With r2SCAN on PBEsol geometries, we obtain for randomly placed S atoms on Ru sites in Ru in P63/mmc (6.2 per 100 lattice sites) an approximate Ru share of the projected DOS at the Fermi level of 99 % and an approximate S share of the projected DOS at the Fermi level of 1 %.
Calculations on randomly distributed substitutional Ta on Sc sites in Al₃Sc in Pm3̄m (23% of Sc sites, equivalent to 5.8 per 100 total lattice sites) with r2SCAN on PBEsol geometries yield an approximate Sc share of the projected DOS at the Fermi level of 45 %, an approximate Al share of the projected DOS at the Fermi level of 28 % and an approximate Ta share of the projected DOS at the Fermi level of 28 %.
Calculations on randomly distributed substitutional S on Ir sites in Ir in Fm3̄m (5.8 defects per 100 lattice sites) with r2SCAN on PBEsol geometries (remark: not fully relaxed) yield an approximate Ir share of the projected DOS at the Fermi level of 99 % and an approximate S share of the projected DOS at the Fermi level of 1 %.
Calculations on randomly distributed substitutional Zn on Cu sites in Cu in Fm3̄m (12.0 defects per 100 lattice sites) with r2SCAN on PBEsol geometries yield an approximate Cu share of the projected DOS at the Fermi level of 92 % and an approximate Zn share of the projected DOS at the Fermi level of 8 %.
With r2SCAN on PBEsol geometries, we obtain for randomly placed Re atoms on Mo sites in Mo in Im-3m (6.0 per 100 lattice sites) an approximate Mo share of the projected DOS at the Fermi level of 93 % and an approximate Re share of the projected DOS at the Fermi level of 7 %.
Calculations on randomly distributed substitutional Si on La sites in LaSi₂ in I4₁/amd (19% of La sites, equivalent to 6.2 per 100 total lattice sites) with DFT-PBEsol (remark: many defects may have changed form on relaxing; not fully relaxed) yield an approximate La share of the projected DOS at the Fermi level of 50 % and an approximate Si share of the projected DOS at the Fermi level of 50 %.
Calculations on randomly placed Ta atoms on Rh sites in Rh in Fm-3m (12.0 per 100 lattice sites) with r2SCAN on PBEsol geometries yield an approximate Rh share of the projected DOS at the Fermi level of 95 % and an approximate Ta share of the projected DOS at the Fermi level of 5 %.
With r2SCAN on PBEsol geometries, we obtain for randomly distributed substitutional Zn on Al sites in NiAl in Pm3̄m (50% of Al sites, equivalent to 25.0 per 100 total lattice sites) an approximate Ni share of the projected DOS at the Fermi level of 89 %, an approximate Al share of the projected DOS at the Fermi level of 3 % and an approximate Zn share of the projected DOS at the Fermi level of 7 %.
Calculations on randomly distributed Si vacancies in VSi₂ in P6₂22 (defect concentration 5% on the Si sublattice, 3.2 per 100 sites overall, FM starting configuration) with DFT-PBEsol yield an approximate V share of the projected DOS at the Fermi level of 93 % and an approximate Si share of the projected DOS at the Fermi level of 7 %.
Calculations on randomly distributed substitutional Ar on Si sites in TiSi₂ in Fddd (4% of Si sites, equivalent to 2.9 per 100 total lattice sites) with r2SCAN on PBEsol geometries yield an approximate Ti share of the projected DOS at the Fermi level of 81 %, an approximate Si share of the projected DOS at the Fermi level of 17 % and an approximate Ar share of the projected DOS at the Fermi level of 2 %.